Compound; System; Theory; Remark; Result
the transition state of the gas-phase oxidative addition Ru(cymene) + H2O → RuH(cymene)(OH); "triplet path; cymene: p-cymene"; ωB97X-D3(BJ); -; "O-H distance (breaking bond) 1.42 Å; O-H Mayer bond order (breaking bond) 0.34; Ru-O distance (forming bond) 2.09 Å; Ru-O Mayer bond order (forming bond) 0.55; Ru-H distance (forming bond) 1.64 Å; Ru-H Mayer bond order (forming bond) 0.61"
O2 interstitial in amorphous Ga-Zn oxide with a cation ratio of Ga:Zn = 5:1; vs. gas-phase O2, Fermi level set to the CB edge, site by a void, relaxed structure for q = 0: triplet O2, zero metal coordination on each O; HSE06 (relaxed in HSE06); "a learned potential made the glass; not checked against measurements, and a related check on crystals missed; without dispersion; one site in one model"; "formation energy (charge 0) 0.95 eV; formation energy (charge -1) -0.36 eV; formation energy (charge -2) -1.23 eV"